Calculated properties

DFT (LDA) run on rhombohedral ZrLa₆O₁₂ (R3̄) finished: average DOS within approximately ±0.4 eV of the Fermi level = 1.006 states/eV per atom
DFT (LDA) run on monoclinic W₂Se₃Te (P2/m), sheet, 2-layer (remark: doubtful) finished: me* = 0.51 m_e
DFT-r2SCAN run on CaBa₅, (10-10) film, ~13 Å thick ({11-20} of the parent hexagonal lattice), outermost Ba replaced by La finished: average DOS within approximately ±0.2 eV of the Fermi level = 1.589 states/eV per atom
DFT-r2SCAN run on InAl4P4As (R3m), neutral As vacancy, 40-atom cell, from the pure elements finished: formation energy = 4.43 eV
PET-OMAD-S (machine-learned potential) run on tetragonal Ca₄GeTe₄S (I4) finished: cell volume per atom = 29.0 Å³ per atom
DFT-r2SCAN run on TaNb3Pd8 (Immm) finished: average distance between Nb and its 10 nearest neighbours = 2.766 Å
DFT-HSE06 run on orthorhombic Al₃PAsSb (C222₁), Mg_Al center (next to 2 P and 2 Sb), on 1 of 12 sublattice sites (remark: doubtful: it includes the strain energy of another functional's geometry) finished: substitution energy = 1.08 eV
HISS run on trigonal Al₈LaMg₃ (P3m1) finished: bulk modulus = 67 GPa
DFT-r2SCAN run on monoclinic Sc₅AsTe₅ (C2/m), (1 0 0) surface, 6.0 Å thin film finished: average DOS within approximately ±0.2 eV of the Fermi level = 0.595 states/eV per atom
DFT-HSE06 run on monoclinic AlGa₅NP₅ (Pm), neutral Va_P center (site 5 of 5), supercell size: 24 atoms finished: calculated widest DOS gap near the Fermi level EF = 0.717 eV, calculated HOMO-LUMO gap = 0.000 eV
PET-OMat-S+D3(BJ) (machine-learned potential) run on trigonal SnTiHf₂S₈ (P3m1), neutral Ti_Hf center (site 1 of 2), 36-atom supercell, referenced to the pure elements finished: formation energy = 1.03 eV
vdW-DF-cx run on hexagonal In₃PtIr₂Mg₃ (P6̄2m) finished: average DOS within approximately ±0.4 eV of the Fermi level = 0.426 states/eV per atom
GAM run on Ba2ScPd4Sn3 (P-4m2), neutral Pd-on-Sn antisite (5-fold site), 30-atom cell finished: average DOS within approximately ±0.4 eV of the Fermi level = 0.669 states/eV per atom
r2SCAN+SOC run on tetragonal NbTaTi₂C₄ (P4mm), (1 1 0) surface, 11.0 Å thin film finished: work function Φ = 3.71 eV
rVV10 run on monoclinic W₂S₃Te (C2/m), sheet, 1L nanosheet (remark: doubtful) finished: ionization potential = 5.93 eV
DFT-r2SCAN run on orthorhombic AlFe₆Si₅ (Immm), (0 0 1) surface, 5.8 Å thin film finished: magnetization M = 0.62 μB per atom
DFT-r2SCAN run on Hf2Pt3Pd (P4mm), (110) surface, 4.8 Å film finished: work function Φ = 4.37 eV
DFT-PBEsol run on Ba2ScSnO6 (Fm-3m), neutral H interstitial, 30-atom cell finished: average DOS within approximately ±0.4 eV of the Fermi level = 0.603 states/eV per atom
DFT-HSE06 run on monoclinic Al₃Ga₃Sb₂PAs₃ (Cm), (0 1 0) surface, 6.1 Å thin film finished: calculated bandgap energy = 0.94 eV
DFT-r2SCAN run on tetragonal Al₄IrCaSi₂ (P4/mmm) finished: average DOS within approximately ±0.4 eV of the Fermi level = 0.200 states/eV per atom
DFT-PBEsol run on trigonal SnCsSbBr₆ (P312), (112̄0) surface, 7.4 Å thin film finished: electron affinity = 3.52 eV
r2SCAN+D3(BJ)-ATM run on cubic Ga₃AlAu₄Zr₄ (P4̄3m) (remark: doubtful) finished: static relative permittivity = 22.2
DFT-PBEsol run on monoclinic LiPtCa₂ (Cm) finished: cell volume per atom = 26.8 Å³ per atom
DFT-HSE06 run on HfZrAuAg (P4mm), (110) surface, 4.9 Å film finished: work function Φ = 4.11 eV